Calculated properties

bixbyite In<sub>2</sub>O<sub>3</sub> in Ia-3, cubic, molybdenum atom occupying an indium lattice site, charge +2, spin 1/2, on the In site with 6 O at a mean 2.19 Å, about C2 symmetry, nucleus: Mo with 6 O at 1.87 to 2.19 Å, part of the defect and with the most spin
functional: PBEsol on HSE06 geometries
remark: not checked against measurements
⁹⁵Mo nuclear quadrupole coupling constant: -2.58 MHz